formula & case & method & remark & C_Q(¹¹⁵In) [MHz] & electric field gradient asymmetry parameter \\
\hline
low-density amorphous InGaZnO₄ (4.75 g/cm³) & In atom (with a share of the trapped electrons; neighbours O at 2.16, 2.34 and 2.46 Å; nearest metal Zn at 2.99 Å; 2.49 Å from the defect) at interstitial H (charge -1; as a hydroxyl; nearest metals Ga at 2.4 Å, In at 2.5 Å, In at 2.6 Å, In at 2.8 Å and Ga at 3.0 Å) & r2SCAN & such values missed their lab check, which had only other elements; a learned potential made the glass; it may ionize in a larger cell; metals trap two of the electrons, and in HSE06 such forms are almost never as stable as charge +1 & -329 & 0.35 \\